* Sc3ZnAlIn [#139]: GGA-PBEsol density of electronic states g(E) within roughly 0.4 eV on either side of the Fermi level 0.633 states/eV per atom, VRH shear modulus G 43.71 GPa, aggregate Young's modulus Y (VRH) 111.0 GPa, highest zone-center phonon frequency of the computed cell 290.5 cm⁻¹, ΔH_mix relative to Sc3ZnAl2 (P4/mmm) and Sc3ZnIn2 (P4/mmm) 12.87 meV per atom, polycrystalline Poisson's ratio ν (Hill average) 0.270
* BaSr3Au4Sn2 [C2]: r²SCAN density of electronic states g(E) within roughly 0.4 eV on either side of the Fermi level 0.310 states/eV per atom, highest zone-center phonon frequency of the computed cell 132.3 cm⁻¹, ΔH_mix relative to Ba2Au2Sn (Immm) and Sr2Au2Sn (Immm) 6.964 meV per atom
* TiW2N3 [#186]: rSCAN density of electronic states g(E) within roughly 0.4 eV on either side of the Fermi level 0.515 states/eV per atom
* Sn2SiGeSe6 [#146]: LDA density of electronic states g(E) within roughly 0.4 eV on either side of the Fermi level 0.384 states/eV per atom, VRH shear modulus G 17.45 GPa, aggregate Young's modulus Y (VRH) 47.28 GPa, highest zone-center phonon frequency of the computed cell 297.1 cm⁻¹, ΔH_mix relative to SnGeSe3 (R-3) and SnSiSe3 (R-3) 6.665 meV per atom, polycrystalline Poisson's ratio ν (Hill average) 0.354
* AgAuCuSbSe4 [#82]: vdW-DF2 density of electronic states g(E) within roughly 0.4 eV on either side of the Fermi level 0.687 states/eV per atom, ΔH_mix relative to Ag2CuSbSe4 (I-42m) and Au2CuSbSe4 (I-42m) -0.796 meV per atom
* MgAl2B6 [R-3m]: rSCAN density of electronic states g(E) within roughly 0.4 eV on either side of the Fermi level 0.090 states/eV per atom
* Ta2V4N3 [#12]: r²SCAN density of electronic states g(E) within roughly 0.4 eV on either side of the Fermi level 0.563 states/eV per atom, highest zone-center phonon frequency of the computed cell 711.8 cm⁻¹, ΔH_mix relative to Ta2N (P-31m) and V2N (P-31m) 44.55 meV per atom
* TaNbWMn [#44]: LDA density of electronic states g(E) within roughly 0.4 eV on either side of the Fermi level 0.646 states/eV per atom
* InGa2 [#12]: GGA-PBEsol density of electronic states g(E) within roughly 0.4 eV on either side of the Fermi level 0.413 states/eV per atom
* Ti6AlSiC4 [#187]: LDA density of electronic states g(E) within roughly 0.4 eV on either side of the Fermi level 0.312 states/eV per atom
* TaWB2 [#5]: rev-vdW-DF2 density of electronic states g(E) within roughly 0.4 eV on either side of the Fermi level 0.332 states/eV per atom
* BaRuIrGe2 [#22]: GGA-PBEsol density of electronic states g(E) within roughly 0.4 eV on either side of the Fermi level 0.395 states/eV per atom